compound; symmetry; case; theory; remark; result
monoclinic CdMg2Se3; Cc; bands: hse06, direction: fastest, kelvin: 300, field: 100, length: 50, screening: 0.087; ensemble Monte Carlo (on r2SCAN's valleys corrected by HSE06, with an input set by hand); with an input chosen by hand; "maximum drift velocity of electrons 1.78 10⁷ cm/s; field at which electrons reach 90% of their maximum velocity 61 kV/cm; field at the electrons' peak velocity 78 kV/cm; fall of the electrons' velocity between the field of its maximum and twice that field 34 %; drift velocity of electrons at 100 kV/cm 1.63 10⁷ cm/s; mean energy of electrons at 100 kV/cm 0.702 eV"
tetragonal GaPd5As; P4/mmm; -; r2SCAN meta-GGA; -; "density 10.42 g/cm³; energy above competing phases -17 meV/atom; cohesive energy 4.25 eV/atom; states at Fermi level 0.12 per eV per atom"
antiperovskite Sc3AlC; Pm-3m; -; r2SCAN meta-GGA; -; net moment 0.00 μB per atom
cubic TlHgCa2; Fm-3m; start: PBEsol; G₀W₀@PBEsol; -; "lifetime of electrons at 2 eV by G0W0 from PBEsol 7.1 fs; inelastic mean free path of electrons at 2 eV by G0W0 from PBEsol 2.6 nm; lifetime of holes at 2 eV by G0W0 from PBEsol 2.1 fs; inelastic mean free path of holes at 2 eV by G0W0 from PBEsol 1.6 nm; inelastic mean free path of electrons at 5 eV by G0W0 from PBEsol 0.4 nm"
tetragonal AlCa2O3Br; P4/nmm; wavelength: 150, thickness: 2000, diameter: 50, bias: 3, gap: HSE06, bands: semilocal; a photodiode's simulation (drift-diffusion, with HSE06's gap and AMSET on r2SCAN's bands); -; "photodiode bandwidth 1.14 GHz; quantum efficiency at 150 nm 100 %; bandwidth-efficiency product 1.14 GHz; saturation current density 106.3 A/cm²"
orthorhombic Cd2CaSe3; Imm2; -; AMSET without the carriers' screening of phonons (r2SCAN's bands fitted to HSE06's, with spin-orbit coupling); -; "share of polar phonons in the pure crystal's scattering of holes at 600 K 92 %; ratio of the best axis's peak power factor with holes at 600 K by AMSET to the worst axis's at that doping 3.0; peak power factor with holes at 600 K by AMSET along the best axis 9.0 μW/(cm K²); conductivity with 10¹⁹ holes per cm³ at 600 K by AMSET 4 S/cm; mobility with 10¹⁹ holes per cm³ at 600 K by AMSET 3 cm²/(V s)"
orthorhombic IrNi3Y4; Pmm2; -; r2SCAN meta-GGA; -; volume 20.5 Å³ per atom
L10 PdMn; P4/mmm; -; PBEsol, quasi-harmonic to first order; -; "mean linear thermal expansion at 300 K by PBEsol 10.67 10⁻⁶/K; mean linear thermal expansion from 300 to 1000 K by PBEsol 11.1 10⁻⁶/K; mean Grüneisen parameter at 300 K by PBEsol 1.81; thermal pressure coefficient at 300 K by PBEsol 5.13 MPa/K"